harmonic transition-state theory on rev-vdW-DF2 gives the HCOOH* → HCO* + OH* step on acac-precovered Ir(211) (1.6 acac nm⁻²) (1.82 nm² cell, acac: acetylacetonate) (remark: this method missed its lab check on clean surfaces' barriers; the layer has a lower arrangement that the search missed; counts from the reactant's rearranged layer; the top may be too high, as its layer is in a higher form than the reactant's; the search may have missed a lower arrangement of the layer) a lg(k<sub>rev</sub>/s⁻¹) at 300 °C, site-normalised, unit coverages of -1.4.
harmonic transition-state theory on RPBE//rev-vdW-DF2 gives the reaction Rh(EtCp)* + O* → Rh(cyclo[C(CHCH3)CHCHCHCH])* + OH* on Rh(100) (remark: an adsorbate's ring lies on the surface, and has nearly left its metal; the barrier may be too low, as DFT didn't follow the whole path) a lg(k<sub>rev</sub>/s⁻¹) at 300 °C, site-normalised, unit coverages of 5.7.
harmonic transition-state theory on RPBE//rev-vdW-DF2 predicts that the reaction CH3OH* → CH3O* + H* on Ru(0001) precovered with 3.1 Me-amd per nm² (1.59 nm² cell, Me-amd: N,N'-dimethylacetamidinate) has a lg(k<sub>rev</sub>/s⁻¹) at 300 °C, site-normalised, unit coverages of 5.4 and a log10 of the unblocked reaction probability per gas-surface encounter at 300 °C (no blocking by the layer) of -19.4.
harmonic transition-state theory on r2SCAN+rVV10//rev-vdW-DF2 gives the transfer of one hydrogen atom from adsorbed Mo(NH<sub>3</sub>)I<sub>4</sub> to the Mo/N-terminated β-Mo<sub>2</sub>N(001) surface to leave adsorbed Mo(NH<sub>2</sub>)I<sub>4</sub> (remark: the same calculation in rev-vdW-DF2 missed its lab check on barriers; close to its periodic image, so may depend on the cell's size; may include the slab's own magnetism; only an estimate, as no saddle converged; a reactant or product has no intact minimum) a lg(k<sub>rev</sub>/s⁻¹) at 300 °C, site-normalised, unit coverages of -1.7.
harmonic transition-state theory on optB88-vdW//rev-vdW-DF2 predicts that the reaction Al(EtCp)Cl* → AlCl* + (EtCp)* on Al-terminated NiAl(100) (remark: the same calculation in rev-vdW-DF2 missed its lab check on barriers; the barrier may be far too high, as the path may not begin at the reactant's lowest pose; no saddle, as the path falls straight to the products) has a lg(k<sub>rev</sub>/s⁻¹) at 300 °C, site-normalised, unit coverages of 0.6.
harmonic transition-state theory on optB88-vdW//rev-vdW-DF2 gives the reaction Ru(cyclo[CCHCHCHCH])(Cp)* → Ru(Cp)* + cyclo[CCHCHCHCH]* on Al/Ru-terminated RuAl(110) (remark: the same calculation in rev-vdW-DF2 missed its lab check on barriers; the barrier may be too low, as DFT didn't follow the whole path) a lg(k<sub>rev</sub>/s⁻¹) at 300 °C, site-normalised, unit coverages of 8.0.
harmonic transition-state theory on RPBE//rev-vdW-DF2 gives the reaction SiH2I2* → SiH2I* + I* on Si-terminated PtSi(011) (axes b < a < c) precovered with 6.3 I per nm² (surface cell area 1.58 nm²) (remark: the surface itself rearranges; the barrier may be too high, as the path starts above the reactants' lowest state; the layer rearranges into a higher form than its reference, and a lower one may exist) a lg(k<sub>rev</sub>/s⁻¹) at 300 °C, site-normalised, unit coverages of 8.8.
harmonic transition-state theory on rev-vdW-DF2 gives dissociation of adsorbed SiHCl<sub>3</sub> into SiHCl<sub>2</sub>* and Cl* on the Co/Si-terminated (100) surface of CoSi at an EtCp precoverage of 1.9 nm⁻² (surface cell area 1.56 nm²) (remark: this method missed its lab check on clean surfaces' barriers; DFT didn't follow the whole path) a lg(k<sub>rev</sub>/s⁻¹) at 300 °C, site-normalised, unit coverages of -0.2.
harmonic transition-state theory on optB88-vdW//rev-vdW-DF2 gives the reaction Ni(EtCp)* → Ni* + (EtCp)* on Al-terminated Ni2Al3(10-11) (remark: the same calculation in rev-vdW-DF2 missed its lab check on barriers; the surface itself rearranges; a lower minimum than the products' lies just after the saddle; DFT didn't follow the whole path) a lg(k<sub>rev</sub>/s⁻¹) at 300 °C, site-normalised, unit coverages of 3.3.
harmonic transition-state theory on RPBE//rev-vdW-DF2 gives splitting of Mo(CH<sub>3</sub>NCH<sub>2</sub>)* into Mo* and CH<sub>3</sub>NCH<sub>2</sub>* on Si-terminated Mo<sub>3</sub>Si(110) precovered by 17.7 Si per square nanometre (surface cell area 1.35 nm²) (remark: the surface itself rearranges; an adsorbed state may be short-lived; the barrier may be too high, as the path starts above the reactants' lowest state; the search may have missed a lower arrangement of the layer; only an estimate, as no saddle converged) a lg(k<sub>rev</sub>/s⁻¹) at 300 °C, site-normalised, unit coverages of 0.4.
harmonic transition-state theory on rev-vdW-DF2 gives the SiH<sub>3</sub>Cl* → SiH<sub>2</sub>Cl* + H* step on Si-terminated NbSi<sub>2</sub>(10-12) at a CH<sub>3</sub>O precoverage of 7.8 nm⁻² (surface cell area 1.53 nm²) (remark: this method missed its lab check on clean surfaces' barriers; the surface itself rearranges; the layer rearranges into a higher form than its reference, and a lower one may exist; the barrier may be far too high, as the top wasn't joined to the reactant; no saddle, as the path falls straight to the products) a lg(k<sub>rev</sub>/s⁻¹) at 300 °C, site-normalised, unit coverages of 6.0 and a log10 of the unblocked reaction probability per gas-surface encounter at 300 °C (no blocking by the layer) of -9.5.
harmonic transition-state theory on RPBE//rev-vdW-DF2 gives the elementary step Al(CH<sub>3</sub>)<sub>3</sub>* → Al(CH<sub>3</sub>)<sub>2</sub>* + CH<sub>3</sub>* on RhAl(110) (Al/Rh termination) precovered with 3.0 PF<sub>3</sub> per nm² (surface cell area 1.01 nm²) a lg(k<sub>rev</sub>/s⁻¹) at 300 °C, site-normalised, unit coverages of 5.2 and a log10 of the unblocked reaction probability per gas-surface encounter at 300 °C (no blocking by the layer) of -10.8.
harmonic transition-state theory on RPBE//rev-vdW-DF2 predicts that the reaction H2* + Cl* → HCl* + H* on Al/Co-terminated CoAl(110) precovered with 7.7 Cl per nm² (0.91 nm² cell) (remark: DFT didn't follow the whole path) has a lg(k<sub>rev</sub>/s⁻¹) at 300 °C, site-normalised, unit coverages of 3.4.
harmonic transition-state theory on RPBE//rev-vdW-DF2 gives the reaction MoOCl4* + SiI3* → MoOCl3* + SiClI3* on Si-terminated hexagonal MoSi2(10-11) (remark: the surface itself rearranges; the path may rise further; only an estimate, as no saddle converged; further bonds break past the saddle) a lg(k<sub>rev</sub>/s⁻¹) at 300 °C, site-normalised, unit coverages of -2.0.
harmonic transition-state theory on r2SCAN+rVV10//rev-vdW-DF2 gives N<sub>2</sub>H<sub>4</sub>* + I* → NH<sub>2</sub>NH* + HI* on Mo(110) (5.3 I/nm² precoverage) (surface cell area 1.12 nm²) (remark: the same calculation in rev-vdW-DF2 missed its lab check on clean surfaces' barriers; the barrier may be too high, as the path starts above the reactants' lowest state) a lg(k<sub>rev</sub>/s⁻¹) at 300 °C, site-normalised, unit coverages of 4.3.